First-principles data

| formula | space group | case | lab value | theory | remark | result |
|---|---|---|---|---|---|---|
| Cr³⁺-doped Cs2NaInF6 | - | - | - | Our DFT code and PySCF (periodic CASCI) | - | ²E level 1.949 eV; ⁴T2 absorption 1.819 eV; emission energy 1.292 eV |
| SrRh | P63/mmc, #194 | - | - | r2SCAN | - | net magnetic moment 0.0 μB/atom |
| BaAuBi | F-43m, #216 | (110)-oriented surface | - | PBE | - | surface energy 0.3 J/m2 |
| CdS on +0%-strained Ga3InAs4 (anion first, with Ga–Te pairs) | - | - | - | PBEsol | - | size of the barrier's strain 0.983 % |
| FeAl | P4/mmm | - | FeAl (Pm-3m): density = 5.585 g/cm³ (X-ray) | r2SCAN | - | density 5.45 g/cm³; energy above competing phases 45 meV/atom; cohesive energy 4.33 eV/atom; states at Fermi level 0.50 per eV per atom |
| Ba3PtO | Cmcm, #63 | (001)-oriented surface | - | r2SCAN+rVV10 | - | surface energy 0.5 J/m2 |
| Ba3Ta5N10 | Cm, #8 | - | - | PBE | - | net magnetic moment 0.0 μB/atom |
| ScNi3 | P63/mmc, #194 | - | - | r2SCAN | the magnetic order is undecided | largest atomic moment 0.26 μB; magnetisation 0.12 T; size of the spin polarisation at Fermi level 45 %; lead of parallel spins over the best other order 2 meV per magnetic atom |
| Sb impurity in Cu at 360 °C and −0.5 GPa | - | - | - | PBEsol | positive pressure is hydrostatic tension | exchange barrier 0.456 eV; solute's relaxation volume 10.9 Å³; attempt frequency 3.22 THz |
| As4XeKrO6 | F-43m, #216 | - | - | HSE06 | - | calculated band gap 5.2 eV |
| AuZr5N3 | P4/mmm, #123 | - | - | PBE | - | volume 15 Å³/atom |
| skutterudite RhAs3 | - | (100)-oriented surface | - | r2SCAN+rVV10 | - | surface energy 1.3 J/m2 |
| ThOsIrSiP | P4/nmm, #129 | - | - | r2SCAN | - | formation energy -1.0 eV/atom |
| Li3(SO4)F | P4/nmm, #129 | - | - | r2SCAN | - | density 2.61 g/cm³; energy above competing phases 27 meV/atom; cohesive energy 4.48 eV/atom |
| SrNiC2 | Amm2, #38 | - | - | r2SCAN | - | net magnetic moment 0.0 μB/atom |
| Pt17Ag4Ge3 | P-1, #2 | (001)-oriented surface | - | RPBE | - | adsorption energy of O by RPBE 2.32 eV; adsorption energy of OOH by RPBE 4.30 eV; adsorption energy of O less that of OOH by RPBE -1.98 eV |
| HoIrSi | Pnma, #62 | - | - | r2SCAN | 4f moments left out | net magnetic moment 0.0 μB/atom |
| La2ZnTiO6 | R-3, #148 | (10-14)-oriented surface | - | r2SCAN | - | ionization energy 6.1 eV |
| RbCdCl3 | Pnma | - | - | r2SCAN+rVV10 | - | net magnetic moment 0.0 μB/atom |
| MoTe2 containing 10^20.7 Nb atoms/cm³, grown at 800 °C and anion richness 0.6 (0 = anion-poor, 1 = anion-rich) | - | - | - | HSE06 defect energies with mass action | an upper limit | log10 of the compensating charge per cm³ 12 |
| Ba in 400 nm of Ga20In16N36, doped to 1e17 cm⁻³ | - | - | - | HSE06 with charge correction, band edges from PBE+U corrected to HSE06 | - | level above the valence edge 1.100 eV |
| Sn2Sb2O3F12 | R-3c, #167 | (0001)-oriented surface | - | r2SCAN+rVV10 | - | semilocal ionisation energy 10.46 eV; semilocal electron affinity 7.46 eV |
| Rb2PtH6 | Fm-3m | - | - | HSE06 | - | calculated band gap 5.1 eV |
| AlN, doped with 10^16 cm⁻³ Mg, grown at 1400 °C with anion share 0.74 | - | - | - | HSE (33% exact exchange) | - | acceptor level 0.908 eV |